## SrMg$_5$Y$_4$ in No. 123
r2SCAN+SOC results
average DOS within approximately ±0.4 eV of the Fermi level: 0.936 states/eV per atom

## YAl, thin film exposing the (001) face, film thickness ~11 Å
PBEsol results
length of lattice vector a: 3.717 angstrom
b: 11.57 angstrom
mean NN distance: 2.890 angstrom
distance between the outermost atomic planes: 8.959 angstrom

## Y4SiPTe2 in P2/m, neutral Y vacancy (next to 2 P, 1 Si and 3 Te), 32-atom cell, from the pure elements
HSE06 results
remark: doubtful: it includes the strain energy of another functional's geometry
formation energy: 3.61 eV

## palladium(II) diphosphate in No. 15, Cu-for-Pd substitution (Cu$_{Pd}$) (site 2 of 2), 1 of 8 replaced
r2SCAN results
energy of substitution: -1.00 eV

## La2ScRh4Ge3 in C222, Bi substituting for Ge (8-fold site), 1 in 9
HSE06 results
remark: doubtful: it includes the strain energy of another functional's geometry
energy of substitution: 0.41 eV

## ScTe in P4/nmm
PBEsol results
average DOS within approximately ±0.4 eV of the Fermi level: 0.675 states/eV per atom

## In$_5$Al$_2$As$_4$Sb$_3$ in No. 8, neutral Sb monovacancy (V$_{Sb}$) (next to 1 Al and 3 In), 28-atom cell, μ$_i$ = μ$_i$(pure element)
HSE06 results
remark: doubtful: it includes the strain energy of another functional's geometry
formation energy: 2.81 eV

## ScRh$_6$Ga$_5$ in No. 65
optB88-vdW results
remark: doubtful: it includes the strain energy of another functional's geometry
E$_f$: -0.72 eV atom⁻¹

## RbPdCuF$_5$ in No. 74, neutral Pd-on-Cu antisite defect (Pd$_{Cu}$), 32-atom cell, μ$_i$ = μ$_i$(pure element)
LDA results
remark: doubtful: it includes the strain energy of another functional's geometry
formation energy: 1.43 eV

## Hf$_3$AlN in No. 63
r2SCAN results
E$_f$: -1.05 eV atom⁻¹

## LaAuPb in Cmc21, Ce substituting for La, 1 in 8
PBEsol results
net spin magnetisation per cell: 1 Bohr magnetons
maximum atom-resolved spin moment: 0.892 Bohr magnetons

## Zr2TaSe6 in C2/m
HSE06+D3(BJ) results
average DOS within approximately ±0.2 eV of the Fermi level: 0.260 states/eV per atom

## L21 ZrNi$_2$In, Hf-for-Zr substitution (Hf$_{Zr}$), 1 of 8 replaced
r2SCAN results
average DOS within approximately ±0.4 eV of the Fermi level: 0.697 states/eV per atom

## Mg3Y3Pt2Al in P31m, neutral Pt vacancy, 54-atom cell, from the pure elements
r2SCAN results
formation energy: 3.11 eV

## Cs$_2$MgSnTe$_4$ in No. 121, (100) facet, 13.6-Å-thick slab
N12-SX results
electron affinity (EA): 3.39 eV

## MgTiAu4 in P4/mmm, (110) surface, 7.2 Å film
PBEsol results
γ$_{surf}$: 1.16 J m⁻²